Computed values

C$_{10}$H$_{14}$O$_{4}$Pt [P-1], under biaxial strain of -0.5% in the (001) plane by HSE -> mean electron mass 2.45 electron masses
Ni$_{4}$Ir$_{3}$ [Imm2] by PBEsol+DMFT -> computed band gap 0.00 eV
HgPb$_{2}$Sn$_{2}$S$_{5}$ [Cm] by HSE -> computed smallest direct gap 0.858 eV
SnCoAu$_{2}$ [P4/mmm] by r²SCAN -> energy of formation 0.24 eV per atom
NaGeBi [P6$_{3}$mc] by PET-OMat-S (machine-learned potential) -> lowest optical phonon at the zone centre (negative if imaginary) 21.21 cm⁻¹
In$_{5}$P$_{2}$Bi$_{2}$Sb [C2] by PBEsol+D3 (remark: doubtful: it includes the strain energy of another functional's geometry) -> energy of formation -0.05 eV per atom
Hf4ZrSnN8 [Amm2], +2.4% uniaxial strain along [010], other dimensions held by r²SCAN -> computed smallest direct gap 0.913 eV
Fe$_{6}$BSi$_{2}$ [P-62m], under biaxial strain of -1.5% in the (0001) plane by GGA-PBEsol -> density of states within about 0.2 eV of the Fermi level 0.603 states/eV per atom, spin polarisation near the Fermi level -32.16 %, largest spin moment on one atom 2.189 μB, energy relative to the unstrained cell 5.041 meV/atom, mean in-plane stress, positive in tension -4.961 GPa
monoclinic Sc₂Ga₄AlInO₁₂ [C2], +2% uniaxial strain along [100] by DD-r²SCANH -> computed smallest direct gap 5.672 eV
fcc palladium by LDA -> computed band gap 0.00 eV [experiment: band gap 0 eV (a metal, no gap)]
RuO$_{4}$ (ruthenium tetroxide) [C2/c], under biaxial strain of -1% in the (100) plane by rev-vdW-DF2 -> volume 15.1 Å³ per atom
LuLaSb$_{2}$ [P4/mmm] by PET-OMat-S (machine-learned potential) -> shear modulus (Hill average) 28.59 GPa, Young's modulus (Hill average) 73.03 GPa, elastic constant C11 92.25 GPa, elastic constant C12 55.59 GPa, elastic constant C13 16.17 GPa, elastic constant C33 131.3 GPa
HfTa2W8 [C2/m] by r²SCAN+SOC -> density of states within about 0.4 eV of the Fermi level 0.499 states/eV per atom
GaFe$_{4}$Ti$_{3}$ [P4/mmm] by r²SCAN -> reflectance at 589 nm 55.72 %, refractive index at 193 nm 1.070
Cu$_{3}$MoTi$_{3}$ [R3m] by r²SCAN -> volume 14.7 Å³ per atom
LuAgTe$_{2}$ [R-3m] by TASK -> mean electron mass 0.32 electron masses